First-principles data

r2SCAN predicts that the (001) surface of La4Ge5Si2 [P2/m] has a surface energy σ of 0.69 J/m2.
r2SCAN+rVV10 gives the (011) surface of CuAsTe [Pnma] a surface energy σ of 0.50 J/m2.